Simulation summary

compound & symmetry & case & functional & result \\
\hline
CoZnMg30O32 & P4/mmm & - & r2SCAN+U & shortest Mg–O distance 2.08 Å; shortest Co–O distance 2.13 Å; shortest Zn–O distance 2.13 Å \\
RuCrV2 & Fm-3m & - & r2SCAN meta-GGA & m(V) 1.04 μ_B; m(Cr) -1.76 μ_B; m(Ru) -0.46 μ_B \\
tetragonal CoRh2Sb & - & - & r2SCAN meta-GGA & stiffness coefficient c11 282 GPa; stiffness coefficient c12 141 GPa; stiffness coefficient c13 168 GPa; stiffness coefficient c33 298 GPa; stiffness coefficient c44 95.1 GPa; stiffness coefficient c66 115 GPa \\
Ag3Ca4F12 & Im-3 & - & r2SCAN meta-GGA & shortest Ca–F distance 2.25 Å; shortest Ag–F distance 2.26 Å \\
UTl2Na3S6 & C2/m & - & r2SCAN meta-GGA & volume 24 Å3/atom \\
Ir2TaHfSr & I-4m2 & 193Ir Mössbauer effect & r2SCAN meta-GGA & Ir IS vs. Ir metal 2.72 mm/s \\
Ni2Hf3Sc & Pmc21 & - & r2SCAN meta-GGA & N_3d(EF) of Sc in states/(eV·Sc atom) 0.50; N_5d(EF) of Hf in states/(eV·Hf atom) 0.50; N_3d(EF) of Ni in states/(eV·Ni atom) 0.22 \\
VTi5Sb2 & P-4m2 & - & r2SCAN meta-GGA & logarithmic volume derivative of the magnetic moment 1.85; bulk modulus B 123 GPa \\
Li3CeP2 & P-3m1 & - & r2SCAN meta-GGA & spontaneous magnetization 0.11 T; spin polarization at EF 98 % \\
WV4Zr & F-43m & - & r2SCAN meta-GGA & reflectance (λ = 450 nm) 61 %; reflectance (λ = 550 nm) 65 %; reflectance (λ = 633 nm) 63 %; reflectance (λ = 650 nm) 63 % \\
C12H11NO7 & P-1 & - & r2SCAN+rVV10 & occupation n_2p per N atom 1.9; barycentre of the filled part of the N 2p band referenced to the valence band edge Ev -7.40 eV \\
GaAuSc & Pnma & - & r2SCAN meta-GGA & density of states at the Fermi level with spin-orbit coupling 0.38 per eV per atom \\